We ran ωB97X-D3(BJ) on gaseous MnCp(C2Me2)(CO)⁺ (doublet, cation of: (2-butyne)(carbonyl)(cyclopentadienyl)manganese) (remark: a ground state's spin is unsure) and found that its Hirshfeld spin population on the 2-butyne ligand is -0.04 and its Hirshfeld spin on the bound CO is -0.02.